Calculated properties

Crystal  System  Method  Remark  F 1s BE (vs. E_vac of the adsorbate-free surface, one-point calibration to experiment) [eV]
amorphous InGaZnO4 with 6.9 OH groups/nm²  F atom (bonded to Mo; accepting an H bond from O; one of 4 alike) of intact adsorbed MoF6, coverage 0.86 per nm²  PBEsol ΔSCF on r2SCAN+rVV10 geometries  its lab check passed, but had no case like this; one small patch, and a learned potential made the glass; the surface is metastable, as it has a lower form; at best metastable, as a reacted form is lower; a bond of the surface opens  689.46